Simulation summary

With PBE0-D4//rev-vdW-DF2, we obtain for solid Ti(C9H13)(C5H5)Cl2 (C9H13 has SMILES CCCCc1ccc[cH-]1) (molecular crystal, space group Pna21, 4 formula units per primitive cell, hypothetical packing copied from the Zr analogue) (remark: the same calculation in rev-vdW-DF2 missed its lab check on differences between like compounds) a sublimation energy at 0 K without ZPE of 119.3 kJ mol⁻¹, a subl. enthalpy (298 K, ΔE_static − 2RT approximation) of 114.3 kJ mol⁻¹ and a van der Waals (D4) contribution to the static-lattice sublimation energy of 107.4 kJ mol⁻¹.
Calculations on solid Zn(tmeda)(C3H9SiTe)2 (C3H9SiTe has SMILES C[Si](C)(C)[Te-]) (molecular crystal, space group P21/c, 4 formula units per primitive cell, an ordered model of a disordered crystal) with r2SCAN+rVV10//rev-vdW-DF2 (remark: the same calculation in rev-vdW-DF2 missed its lab check on differences between like compounds) yield a sublimation energy at 0 K without ZPE of 141.8 kJ mol⁻¹ and a subl. enthalpy (298 K, ΔE_static − 2RT approximation) of 136.9 kJ mol⁻¹.
Calculations on solid Hf(C7H7)(C5H4Me) (C7H7 has SMILES C1=CC=C[CH-]C=C1) (molecular crystal, space group P21/c, 4 formula units per primitive cell, hypothetical packing copied from the Zr analogue) with rev-vdW-DF2 (remark: this method missed its lab check on differences between like compounds; this functional's sublimation energies depend on the pseudopotentials) yield a sublimation energy at 0 K without ZPE of 108.5 kJ mol⁻¹, a subl. enthalpy (298 K, ΔE_static − 2RT approximation) of 103.6 kJ mol⁻¹, a crystal dissociation energy into unrelaxed monomers of 110.3 kJ mol⁻¹ and a ΔE_intra (crystal conformation → relaxed gas-phase conformation) of -1.7 kJ mol⁻¹.
Calculations on the sublimation Al2(C7H8NO)2(Me)4(s) → Al2(C7H8NO)2(Me)4(g) (C7H8NO has SMILES CC([O-])c1ccccn1) (molecular crystal, space group P2/c, 2 formula units per primitive cell, hypothetical packing copied from the Ga analogue) with PBE0-D4//rev-vdW-DF2 (remark: the same calculation in rev-vdW-DF2 missed its lab check on differences between like compounds) yield a sublimation energy at 0 K without ZPE of 145.8 kJ mol⁻¹, a subl. enthalpy (298 K, ΔE_static − 2RT approximation) of 140.8 kJ mol⁻¹ and a van der Waals (D4) contribution to the static-lattice sublimation energy of 151.5 kJ mol⁻¹.
With r2SCAN-D4//rev-vdW-DF2, we obtain for crystalline Mo(C6H6)2 (molecular crystal, space group Pa-3, 4 formula units per primitive cell, hypothetical packing copied from the Cr analogue) (remark: the same calculation in rev-vdW-DF2 missed its lab check on differences between like compounds; the crystal wasn't fully relaxed) a sublimation energy at 0 K without ZPE of 90.2 kJ mol⁻¹, a sublimation enthalpy ΔH_sub at 298 K of 85.4 kJ mol⁻¹ and a van der Waals (D4) contribution to the static-lattice sublimation energy of 58.4 kJ mol⁻¹.
With PBE0-D4//rev-vdW-DF2, we obtain for solid W(C4H6F3O)4O (C4H6F3O has SMILES CC(C)([O-])C(F)(F)F) (molecular crystal, space group C2/c, 2 formula units per primitive cell) (remark: the same calculation in rev-vdW-DF2 missed its lab check on differences between like compounds) a sublimation energy at 0 K without ZPE of 104.4 kJ mol⁻¹, a sublimation enthalpy ΔH_sub at 298 K of 100.3 kJ mol⁻¹ and a van der Waals (D4) contribution to the static-lattice sublimation energy of 112.2 kJ mol⁻¹.
With r2SCAN-D4//rev-vdW-DF2, we obtain for the sublimation ZrF4(s) → ZrF4(g) (framework structure, space group P42/m, 8 formula units per primitive cell) (remark: the same calculation in rev-vdW-DF2 missed its lab check on differences between like compounds) a sublimation energy at 0 K without ZPE of 238.9 kJ mol⁻¹, a sublimation enthalpy ΔH_sub at 298 K of 234.5 kJ mol⁻¹ and a van der Waals (D4) contribution to the static-lattice sublimation energy of 18.0 kJ mol⁻¹.
With r2SCAN+rVV10//rev-vdW-DF2, we obtain for solid Mo(iPr-amd)(C5Me5)(CO)2 (molecular crystal, space group Pnma, 4 formula units per primitive cell) (remark: the same calculation in rev-vdW-DF2 missed its lab check on differences between like compounds) a sublimation energy at 0 K without ZPE of 133.0 kJ mol⁻¹ and a subl. enthalpy (298 K, ΔE_static − 2RT approximation) of 128.1 kJ mol⁻¹.
Calculations on crystalline Ru(C5H5)2 (molecular crystal, space group Pnma, 4 formula units per primitive cell) with r2SCAN+rVV10//rev-vdW-DF2 (remark: the same calculation in rev-vdW-DF2 missed its lab check on differences between like compounds) yield a sublimation energy at 0 K without ZPE of 96.9 kJ mol⁻¹ and a sublimation enthalpy ΔH_sub at 298 K of 90.7 kJ mol⁻¹.
Calculations on the sublimation 1/2 Zn2(C9H18NS2)4(s) → ZnC18H36N2S4(g) (C9H18NS2 has SMILES CCCCN(CCCC)C(=S)[S-]) (molecular crystal, space group P21/c, 4 formula units per primitive cell, an ordered model of a disordered crystal) with rev-vdW-DF2 (remark: this method missed its lab check on differences between like compounds; this functional's sublimation energies depend on the pseudopotentials) yield a sublimation energy at 0 K without ZPE of 193.7 kJ mol⁻¹ and a subl. enthalpy (298 K, ΔE_static − 2RT approximation) of 188.7 kJ mol⁻¹.
Calculations on solid Zr(C14H14)Cl2 (C14H14 has SMILES c1c[cH-]c(C2CCC2c2ccc[cH-]2)c1) (molecular crystal, space group P21/c, 4 formula units per primitive cell) with rev-vdW-DF2 (remark: this method missed its lab check on differences between like compounds; this functional's sublimation energies depend on the pseudopotentials) yield a sublimation energy at 0 K without ZPE of 128.8 kJ mol⁻¹, a subl. enthalpy (298 K, ΔE_static − 2RT approximation) of 123.9 kJ mol⁻¹, a crystal dissociation energy into unrelaxed monomers of 134.3 kJ mol⁻¹ and a ΔE_intra (crystal conformation → relaxed gas-phase conformation) of -5.5 kJ mol⁻¹.
Calculations on the sublimation 1/2 Al2(NHtBu)2(NMe2)4(s) → AlC8H22N3(g) (molecular crystal, space group P21/c, 2 formula units per primitive cell) with r2SCAN+rVV10//rev-vdW-DF2 (remark: the same calculation in rev-vdW-DF2 missed its lab check on differences between like compounds) yield a sublimation energy at 0 K without ZPE of 199.0 kJ mol⁻¹ and a subl. enthalpy (298 K, ΔE_static − 2RT approximation) of 194.0 kJ mol⁻¹.
With r2SCAN-D4//rev-vdW-DF2, we obtain for crystalline Hf(NO3)4 (molecular crystal, space group P21/c, 4 formula units per primitive cell, hypothetical packing copied from the Ti analogue) (remark: the same calculation in rev-vdW-DF2 missed its lab check on differences between like compounds) a sublimation energy at 0 K without ZPE of 81.3 kJ mol⁻¹, a sublimation enthalpy ΔH_sub at 298 K of 75.9 kJ mol⁻¹ and a van der Waals (D4) contribution to the static-lattice sublimation energy of 43.2 kJ mol⁻¹.
Calculations on the sublimation 1/2 Y2(C4H14NSi2)6(s) → YC12H42N3Si6(g) (C4H14NSi2 has SMILES C[SiH](C)[N-][SiH](C)C) (molecular crystal, space group P-1, 2 formula units per primitive cell) with PBE0-D4//rev-vdW-DF2 (remark: the same calculation in rev-vdW-DF2 missed its lab check on differences between like compounds) yield a sublimation energy at 0 K without ZPE of 160.5 kJ mol⁻¹ and a sublimation enthalpy ΔH_sub at 298 K of 153.1 kJ mol⁻¹.
With rev-vdW-DF2, we obtain for solid Ga(C12H22N3)(Me)2 (C12H22N3 has SMILES CN(C)Cc1ccc(CNC(C)(C)C)[n-]1) (molecular crystal, space group P21/c, 4 formula units per primitive cell, hypothetical packing copied from the Al analogue) (remark: this method missed its lab check on differences between like compounds; this functional's sublimation energies depend on the pseudopotentials) a sublimation energy at 0 K without ZPE of 129.1 kJ mol⁻¹, a subl. enthalpy (298 K, ΔE_static − 2RT approximation) of 124.1 kJ mol⁻¹, a crystal dissociation energy into unrelaxed monomers of 137.3 kJ mol⁻¹ and a ΔE_intra (crystal conformation → relaxed gas-phase conformation) of -8.1 kJ mol⁻¹.
Calculations on the sublimation 2 BeCl2(s) → Be2Cl4(g) (chain structure, space group Ibam, 2 formula units per primitive cell) with rev-vdW-DF2 (remark: this method missed its lab check on differences between like compounds; this functional's sublimation energies depend on the pseudopotentials) yield a sublimation energy at 0 K without ZPE of 159.6 kJ mol⁻¹ and a sublimation enthalpy ΔH_sub at 298 K of 155.7 kJ mol⁻¹.
With PBE0-D4//rev-vdW-DF2, we obtain for solid Al(PEt3)Cl3 (molecular crystal, space group P21/c, 4 formula units per primitive cell, hypothetical packing copied from the Ga analogue) (remark: the same calculation in rev-vdW-DF2 missed its lab check on differences between like compounds) a sublimation energy at 0 K without ZPE of 105.8 kJ mol⁻¹, a subl. enthalpy (298 K, ΔE_static − 2RT approximation) of 100.8 kJ mol⁻¹ and a van der Waals (D4) contribution to the static-lattice sublimation energy of 85.6 kJ mol⁻¹.
With PBE0-D4//rev-vdW-DF2, we obtain for solid Sc(C8H16B)(C5HMe4)2 (C8H16B has SMILES [BH2-]1C2CCCC1CCC2, C5HMe4 has SMILES Cc1c(C)c(C)[cH-]c1C) (molecular crystal, space group P-1, 4 formula units per primitive cell, an ordered model of a disordered crystal) (remark: the same calculation in rev-vdW-DF2 missed its lab check on differences between like compounds) a sublimation energy at 0 K without ZPE of 120.4 kJ mol⁻¹, a subl. enthalpy (298 K, ΔE_static − 2RT approximation) of 115.5 kJ mol⁻¹ and a van der Waals (D4) contribution to the static-lattice sublimation energy of 141.7 kJ mol⁻¹.
With rev-vdW-DF2, we obtain for solid Ti(C10H18P3)2 (C10H18P3 has SMILES CC(C)(C)c1p[p-]c(C(C)(C)C)p1) (molecular crystal, space group C2221, 2 formula units per primitive cell, an ordered model of a disordered crystal) (remark: this method missed its lab check on differences between like compounds; this functional's sublimation energies depend on the pseudopotentials) a sublimation energy at 0 K without ZPE of 155.1 kJ mol⁻¹, a subl. enthalpy (298 K, ΔE_static − 2RT approximation) of 150.1 kJ mol⁻¹, a crystal dissociation energy into unrelaxed monomers of 165.5 kJ mol⁻¹ and a ΔE_intra (crystal conformation → relaxed gas-phase conformation) of -10.4 kJ mol⁻¹.
Calculations on the sublimation In2(CH2SiMe3)4(OSiMe3)2(s) → In2(CH2SiMe3)4(OSiMe3)2(g) (CH2SiMe3 has SMILES C[Si](C)(C)[CH2-]) (molecular crystal, space group P-1, 2 formula units per primitive cell) with r2SCAN+rVV10//rev-vdW-DF2 (remark: the same calculation in rev-vdW-DF2 missed its lab check on differences between like compounds) yield a sublimation energy at 0 K without ZPE of 155.3 kJ mol⁻¹ and a subl. enthalpy (298 K, ΔE_static − 2RT approximation) of 150.3 kJ mol⁻¹.
Calculations on solid V(thd)2O (molecular crystal, space group P21, 2 formula units per primitive cell, an ordered model of a disordered crystal) with rev-vdW-DF2 (remark: this method missed its lab check on differences between like compounds; this functional's sublimation energies depend on the pseudopotentials) yield a sublimation energy at 0 K without ZPE of 149.1 kJ mol⁻¹, a subl. enthalpy (298 K, ΔE_static − 2RT approximation) of 144.1 kJ mol⁻¹, a crystal dissociation energy into unrelaxed monomers of 161.9 kJ mol⁻¹ and a ΔE_intra (crystal conformation → relaxed gas-phase conformation) of -12.8 kJ mol⁻¹.
Calculations on solid Ti(C8H9)(C7H7) (C8H9 has SMILES C=CCc1ccc[cH-]1, C7H7 has SMILES C1=CC=C[CH-]C=C1) (molecular crystal, space group P21/c, 4 formula units per primitive cell, hypothetical packing copied from the Zr analogue, an ordered model of a disordered crystal) with PBE0-D4//rev-vdW-DF2 (remark: the same calculation in rev-vdW-DF2 missed its lab check on differences between like compounds) yield a sublimation energy at 0 K without ZPE of 95.6 kJ mol⁻¹, a subl. enthalpy (298 K, ΔE_static − 2RT approximation) of 90.6 kJ mol⁻¹ and a van der Waals (D4) contribution to the static-lattice sublimation energy of 101.8 kJ mol⁻¹.
Calculations on solid Ru(C12H13)(C5Me5) (C12H13 has SMILES CC1(C)C=CC=C2C=CC=C[C-]21) (molecular crystal, space group P21/c, 4 formula units per primitive cell) with r2SCAN+rVV10//rev-vdW-DF2 (remark: the same calculation in rev-vdW-DF2 missed its lab check on differences between like compounds) yield a sublimation energy at 0 K without ZPE of 120.2 kJ mol⁻¹ and a subl. enthalpy (298 K, ΔE_static − 2RT approximation) of 115.2 kJ mol⁻¹.
Calculations on the sublimation Sn2(OiPr)2Cl2(s) → Sn2(OiPr)2Cl2(g) (molecular crystal, space group P21/c, 2 formula units per primitive cell) with r2SCAN+rVV10//rev-vdW-DF2 (remark: the same calculation in rev-vdW-DF2 missed its lab check on differences between like compounds; the molecule's bonding changes as it leaves the crystal) yield a sublimation energy at 0 K without ZPE of 142.0 kJ mol⁻¹ and a sublimation enthalpy ΔH_sub at 298 K of 137.4 kJ mol⁻¹.